Relaxed structures from a DFT study of the reaction SiH4(g) → SiH3* + H* (dissociative adsorption) at the two atoms of one dimer (bare As and bare As) on clean InAs(001)-β2(2×4)

They can include metastable forms and reference structures, such as a clean host or a free molecule. Learned potentials proposed many of the starting structures, and made any amorphous part.

A slab (As56H28In44Si), relaxed in r2SCAN+rVV10 with the first 56 atoms held:
129
Lattice="17.2042 0 0 0 17.2042 0 0 0 27.5" pbc="T T F"
H 0.987 0 6
H 3.314 0 6
H 7.615 0 6
H 9.589 0 6
H 11.916 0 6
H 16.217 0 6
H 3.314 4.301 6
H 5.288 4.301 6
H 7.615 4.301 6
H 11.916 4.301 6
H 13.89 4.301 6
H 16.217 4.301 6
H 0.987 8.602 6
H 3.314 8.602 6
H 7.615 8.602 6
H 9.589 8.602 6
H 11.916 8.602 6
H 16.217 8.602 6
H 3.314 12.903 6
H 5.288 12.903 6
H 7.615 12.903 6
H 11.916 12.903 6
H 13.89 12.903 6
H 16.217 12.903 6
As 2.15 0 6.994
As 6.452 0 6.994
As 10.753 0 6.994
As 15.054 0 6.994
As 2.15 4.301 6.994
As 6.452 4.301 6.994
As 10.753 4.301 6.994
As 15.054 4.301 6.994
As 2.15 8.602 6.994
As 6.452 8.602 6.994
As 10.753 8.602 6.994
As 15.054 8.602 6.994
As 2.15 12.903 6.994
As 6.452 12.903 6.994
As 10.753 12.903 6.994
As 15.054 12.903 6.994
In 2.15 2.15 8.514
In 6.452 2.15 8.514
In 10.753 2.15 8.514
In 15.054 2.15 8.514
In 2.15 6.452 8.514
In 6.452 6.452 8.514
In 10.753 6.452 8.514
In 15.054 6.452 8.514
In 2.15 10.753 8.514
In 6.452 10.753 8.514
In 10.753 10.753 8.514
In 15.054 10.753 8.514
In 2.15 15.054 8.514
In 6.452 15.054 8.514
In 10.753 15.054 8.514
In 15.054 15.054 8.514
As 12.896 2.109 9.97
As 4.325 2.18 10.027
As 0.049 2.252 9.964
As 8.621 2.256 10.021
As 8.62 6.343 10.018
As 4.326 6.424 10.03
As 12.896 10.712 9.971
As 4.325 10.779 10.027
As 0.048 10.853 9.966
As 8.619 10.862 10.016
As 4.326 15.025 10.029
As 8.621 14.951 10.023
As 12.971 6.443 10.137
As 17.193 6.412 10.129
As 12.97 15.046 10.138
As 17.192 15.014 10.13
In 8.686 8.602 11.343
In 8.698 0.001 11.358
In 4.383 0.001 11.463
In 16.981 0.122 11.473
In 4.383 8.602 11.468
In 16.984 8.723 11.474
In 13.327 0.074 11.559
In 13.162 4.179 11.601
In 4.439 4.3 11.634
In 13.318 8.675 11.561
In 13.16 12.782 11.602
In 4.437 12.901 11.632
In 17.14 4.227 11.699
In 8.678 4.3 11.707
In 17.138 12.828 11.701
In 8.674 12.902 11.704
As 2.095 0.007 12.841
As 6.568 0 12.849
As 10.946 0.003 12.801
As 2.094 8.61 12.847
As 10.926 8.599 12.77
As 6.57 8.603 12.852
As 2.256 4.298 13.206
As 10.885 4.296 13.222
As 2.255 12.899 13.206
As 10.883 12.899 13.21
As 15.176 0.913 13.259
As 15.122 3.413 13.252
As 6.539 4.301 13.328
As 15.172 9.513 13.256
As 15.119 12.015 13.254
As 6.537 12.898 13.327
In 2.899 1.987 14.334
In 10.198 1.985 14.325
In 2.903 6.614 14.319
In 10.207 6.622 14.312
In 2.904 10.591 14.337
In 10.247 10.58 14.328
In 2.898 15.217 14.317
In 10.199 15.216 14.31
In 6.555 15.292 14.648
In 6.557 1.905 14.655
In 6.565 6.695 14.656
In 6.568 10.504 14.663
H 12.482 10.488 15.467
H 12.684 8.124 15.9
As 4.466 1.237 16.247
As 4.467 7.356 16.24
As 4.471 9.841 16.249
As 8.666 9.845 16.25
As 4.462 15.958 16.237
As 8.649 15.954 16.246
As 8.648 1.232 16.254
As 8.663 7.362 16.252
Si 12.911 9.47 16.481
H 14.343 9.679 16.784
H 12.074 9.644 17.689

A slab (As56H28In44Si), relaxed in r2SCAN+rVV10 with the first 56 atoms held:
129
Lattice="17.2042 0 0 0 17.2042 0 0 0 27.5" pbc="T T F"
H 0.987 0 6
H 3.314 0 6
H 7.615 0 6
H 9.589 0 6
H 11.916 0 6
H 16.217 0 6
H 3.314 4.301 6
H 5.288 4.301 6
H 7.615 4.301 6
H 11.916 4.301 6
H 13.89 4.301 6
H 16.217 4.301 6
H 0.987 8.602 6
H 3.314 8.602 6
H 7.615 8.602 6
H 9.589 8.602 6
H 11.916 8.602 6
H 16.217 8.602 6
H 3.314 12.903 6
H 5.288 12.903 6
H 7.615 12.903 6
H 11.916 12.903 6
H 13.89 12.903 6
H 16.217 12.903 6
As 2.15 0 6.994
As 6.452 0 6.994
As 10.753 0 6.994
As 15.054 0 6.994
As 2.15 4.301 6.994
As 6.452 4.301 6.994
As 10.753 4.301 6.994
As 15.054 4.301 6.994
As 2.15 8.602 6.994
As 6.452 8.602 6.994
As 10.753 8.602 6.994
As 15.054 8.602 6.994
As 2.15 12.903 6.994
As 6.452 12.903 6.994
As 10.753 12.903 6.994
As 15.054 12.903 6.994
In 2.15 2.15 8.514
In 6.452 2.15 8.514
In 10.753 2.15 8.514
In 15.054 2.15 8.514
In 2.15 6.452 8.514
In 6.452 6.452 8.514
In 10.753 6.452 8.514
In 15.054 6.452 8.514
In 2.15 10.753 8.514
In 6.452 10.753 8.514
In 10.753 10.753 8.514
In 15.054 10.753 8.514
In 2.15 15.054 8.514
In 6.452 15.054 8.514
In 10.753 15.054 8.514
In 15.054 15.054 8.514
As 12.895 2.107 9.971
As 4.325 2.178 10.026
As 0.049 2.253 9.964
As 8.621 2.253 10.02
As 8.621 6.347 10.024
As 4.326 6.422 10.029
As 12.895 10.71 9.971
As 4.324 10.779 10.024
As 0.049 10.855 9.964
As 8.621 10.855 10.019
As 8.622 14.95 10.022
As 4.325 15.024 10.028
As 12.969 6.445 10.138
As 17.192 6.414 10.129
As 12.969 15.046 10.139
As 17.192 15.016 10.128
In 8.698 -0.001 11.36
In 8.694 8.602 11.36
In 4.383 0 11.462
In 16.978 0.123 11.471
In 4.38 8.602 11.463
In 16.978 8.726 11.473
In 13.326 0.074 11.562
In 13.164 4.179 11.598
In 4.434 4.299 11.633
In 13.324 8.677 11.563
In 13.162 12.78 11.6
In 4.435 12.899 11.63
In 17.136 4.228 11.698
In 8.675 4.298 11.705
In 17.134 12.829 11.698
In 8.672 12.9 11.703
As 2.094 0.008 12.839
As 2.093 8.614 12.843
As 10.942 8.603 12.804
As 6.567 17.198 12.85
As 10.944 17.201 12.805
As 6.564 8.607 12.851
As 2.253 4.299 13.204
As 10.882 4.289 13.219
As 2.252 12.9 13.202
As 10.878 12.891 13.22
As 15.176 0.913 13.261
As 15.12 3.415 13.253
As 6.535 4.296 13.324
As 15.175 9.515 13.261
As 15.119 12.017 13.254
As 6.533 12.898 13.318
In 2.897 1.988 14.333
In 10.196 1.98 14.327
In 2.895 6.616 14.315
In 10.194 6.608 14.311
In 2.895 10.593 14.339
In 10.191 10.583 14.329
In 2.892 15.217 14.315
In 10.19 15.209 14.313
In 6.554 6.692 14.646
In 6.557 1.901 14.654
In 6.554 10.511 14.663
In 6.552 15.286 14.653
As 4.466 1.241 16.247
As 8.646 7.348 16.248
As 4.461 7.351 16.236
As 4.456 15.963 16.236
As 8.645 1.232 16.257
As 4.463 9.833 16.251
As 8.641 9.83 16.26
As 8.642 15.953 16.251
H 6.653 12.895 16.747
H 4.535 12.91 17.911
Si 6.006 12.939 18.089
H 6.413 14.19 18.768
H 6.448 11.758 18.866

A slab (As56H28In44Si), relaxed in r2SCAN+rVV10 with the first 56 atoms held:
129
Lattice="17.2042 0 0 0 17.2042 0 0 0 27.5" pbc="T T F"
H 0.987 0 6
H 3.314 0 6
H 7.615 0 6
H 9.589 0 6
H 11.916 0 6
H 16.217 0 6
H 3.314 4.301 6
H 5.288 4.301 6
H 7.615 4.301 6
H 11.916 4.301 6
H 13.89 4.301 6
H 16.217 4.301 6
H 0.987 8.602 6
H 3.314 8.602 6
H 7.615 8.602 6
H 9.589 8.602 6
H 11.916 8.602 6
H 16.217 8.602 6
H 3.314 12.903 6
H 5.288 12.903 6
H 7.615 12.903 6
H 11.916 12.903 6
H 13.89 12.903 6
H 16.217 12.903 6
As 2.15 0 6.994
As 6.452 0 6.994
As 10.753 0 6.994
As 15.054 0 6.994
As 2.15 4.301 6.994
As 6.452 4.301 6.994
As 10.753 4.301 6.994
As 15.054 4.301 6.994
As 2.15 8.602 6.994
As 6.452 8.602 6.994
As 10.753 8.602 6.994
As 15.054 8.602 6.994
As 2.15 12.903 6.994
As 6.452 12.903 6.994
As 10.753 12.903 6.994
As 15.054 12.903 6.994
In 2.15 2.15 8.514
In 6.452 2.15 8.514
In 10.753 2.15 8.514
In 15.054 2.15 8.514
In 2.15 6.452 8.514
In 6.452 6.452 8.514
In 10.753 6.452 8.514
In 15.054 6.452 8.514
In 2.15 10.753 8.514
In 6.452 10.753 8.514
In 10.753 10.753 8.514
In 15.054 10.753 8.514
In 2.15 15.054 8.514
In 6.452 15.054 8.514
In 10.753 15.054 8.514
In 15.054 15.054 8.514
As 12.895 2.107 9.97
As 4.326 2.179 10.026
As 0.048 2.253 9.963
As 8.62 2.253 10.02
As 8.621 6.347 10.024
As 4.326 6.422 10.029
As 12.896 10.712 9.969
As 4.326 10.781 10.026
As 0.048 10.859 9.962
As 8.62 10.855 10.021
As 8.621 14.949 10.024
As 4.326 15.024 10.029
As 12.97 6.444 10.138
As 17.192 6.414 10.128
As 12.97 15.046 10.138
As 17.192 15.017 10.128
In 8.697 0 11.361
In 8.694 8.602 11.362
In 4.383 0 11.462
In 16.979 0.124 11.472
In 4.386 8.603 11.463
In 16.978 8.728 11.467
In 13.326 0.074 11.561
In 13.163 4.178 11.597
In 4.435 4.299 11.634
In 13.327 8.678 11.557
In 13.162 12.781 11.601
In 4.435 12.901 11.635
In 17.135 4.228 11.697
In 8.672 4.298 11.706
In 17.136 12.832 11.699
In 8.673 12.9 11.706
As 2.094 0.009 12.84
As 10.944 -0.001 12.804
As 2.092 8.618 12.832
As 10.947 8.608 12.797
As 6.567 0 12.851
As 6.567 8.591 12.857
As 2.25 4.294 13.201
As 10.883 4.286 13.214
As 2.253 12.901 13.206
As 10.88 12.891 13.22
As 15.176 0.913 13.259
As 15.12 3.415 13.251
As 6.534 4.297 13.33
As 15.176 9.515 13.258
As 15.12 12.016 13.252
As 6.534 12.897 13.328
In 2.896 1.987 14.336
In 10.194 1.979 14.328
In 2.884 6.617 14.3
In 10.203 6.609 14.296
In 2.895 10.591 14.337
In 10.195 10.582 14.33
In 2.895 15.219 14.318
In 10.193 15.211 14.312
In 6.553 1.904 14.66
In 6.55 6.685 14.669
In 6.553 10.5 14.659
In 6.551 15.293 14.652
As 8.663 7.347 16.238
As 4.438 7.354 16.229
As 4.457 15.958 16.24
As 8.645 15.952 16.249
As 4.462 1.238 16.251
As 8.644 1.231 16.258
As 4.459 9.836 16.25
As 8.646 9.829 16.258
H 6.537 5.395 18.116
H 6.546 7.747 18.72
Si 6.548 6.36 19.242
H 5.345 6.147 20.081
H 7.766 6.142 20.06
